DFT results

crystal & case & theory & remark & log10 of the equilibrium fractional coverage by the intact molecule at 250 °C, ignoring reactions \\
\hline
β-Si3N4(0001) with 6.0 OH and 6.0 NH per nm² & bis(cyclopentadienyl)ruthenium adsorbed, 1.50 nm² cell, gas at 10 Pa & transition-state theory on rev-vdW-DF2//r2SCAN+rVV10 & not checked against measurements; the slab has a lower form & -8.5 \\
methylated a-SiO$_2$ representing SiOCH, with surface densities of 2.8 nm⁻² for Si-CH$_3$ and 1.4 nm⁻² for OH & bis(ethylcyclopentadienyl)ruthenium adsorbed on a full inhibitor layer of (dimethylamino)trimethylsilane (bound by SiMe3(NMe2) + H* → SiC3H9* + C2H7N; 0.7 per nm²), surface cell area 1.45 nm², p = 10 Pa & transition-state theory on rev-vdW-DF2//r2SCAN+rVV10 & not checked against measurements; one patch of a glass that a learned potential made; the slab may have a lower form; with estimated vibrations & -8.8 \\
clean Cu(111) & tetrakis(dimethylamido)hafnium adsorbed on a full inhibitor layer of acetylacetone (enol) (bound by Hacac → C5H7O2* + ½ H2; 2.7 per nm²), less one molecule per cell,, surface cell area 1.48 nm², p = 10 Pa & transition-state theory on optB88-vdW//r2SCAN+rVV10 & not checked against measurements; the inhibitors move aside, over an unknown barrier; with estimated vibrations & -7.7 \\
clean Ru(0001) & tetrakis(dimethylamido)hafnium adsorbed on a full inhibitor layer of methanesulfonic acid (bound by MeSO3H → CH3SO3* + ½ H2; 5.7 per nm²), less one molecule per cell,, surface cell area 1.57 nm², p = 10 Pa & transition-state theory on r2SCAN+rVV10 & not checked against measurements; the inhibitors move aside, over an unknown barrier; with estimated vibrations & -5.4 \\